First-principles data

## Heusler LiPd2Ge in Fm-3m, cubic, -2% [001] uniaxial strain
DFT-r2SCAN results
density of states within about 0.2 eV of the Fermi energy: 0.422 states/eV per atom
average Fermi velocity: 7.494 10⁵ m/s
direction-averaged Drude plasma frequency: 7.273 eV
intraband plasma frequency ωp (E ∥ ab): 7.496 eV
ωp ∥ c: 6.804 eV
orientation-averaged ρλ product: 7.840 10⁻¹⁶ Ω m²

## L12 ScAl3 in Pm-3m, cubic
rev-vdW-DF2 results
density of states within about 0.2 eV of the Fermi energy: 0.311 states/eV per atom